Computed values

According to DFT-r2SCAN, interstitial O (Oᵢ) in V₂N (space group P3̄1m, #162) (1 bar O₂ atmosphere, in the absence of compound formation) (remark: not checked against measurements; beyond the dilute limit, so only a formal value) has a log₁₀ solubility of O (O/host atomic ratio) at 100 °C of 26.4, a log₁₀ solubility of O (O/host atomic ratio) at 400 °C of 12.4 and a log₁₀ solubility of O (O/host atomic ratio) at 800 °C of 6.0.
According to RPBE on rescaled r2SCAN geometries, interstitial O (Oᵢ) in RuTi (space group Pm3̄m, #221) (1 bar O₂ atmosphere, in the absence of compound formation) (remark: not checked against measurements; beyond the dilute limit, so only a formal value) has a log₁₀ solubility of O (O/host atomic ratio) at 100 °C of 8.9, a log₁₀ solubility of O (O/host atomic ratio) at 400 °C of 3.0 and a log₁₀ solubility of O (O/host atomic ratio) at 800 °C of 0.3.
At the PBEsol on rescaled r2SCAN geometries level, interstitial O (Oᵢ) in CoSi₂ (space group Fm3̄m, #225) (1 bar O₂ atmosphere, in the absence of compound formation) (remark: not checked against measurements; beyond the dilute limit, so only a formal value) shows a log₁₀ solubility of O (O/host atomic ratio) at 100 °C of 9.8, a log₁₀ solubility of O (O/host atomic ratio) at 400 °C of 3.9 and a log₁₀ solubility of O (O/host atomic ratio) at 800 °C of 1.3.